cubic GaBeIr2 (space group Fm-3m, No. 225); r2SCAN; mean atomic volume 12.4 A^3/atom
cubic PbRh2Sr (space group Fm-3m, No. 225); r2SCAN; mean atomic volume 19.9 A^3/atom